Calculated properties

[PBE+D3] ordered Ga0.5Al0.5Sb (space group P-4m2), (100) surface, 6.5 Å thick: calculated band gap = 0.0 eV
[r²SCAN] BiSb3SeTe5, neutral tellurium vacancy (site 2 of 5) in a sheet, supercell of 20 atoms (remark: doubtful): electron affinity = 4.4 eV
[MACE-MPA-0 (machine-learned potential)] Lu6NbO14Ta (space group C2/m): volume = 13 Å³ per atom
[r²SCAN] GeN4Si2 (space group P21/m), (010) surface, 5.9 Å thick (remark: doubtful: it includes the strain energy of another functional's geometry): surface energy = 2.6 J/m²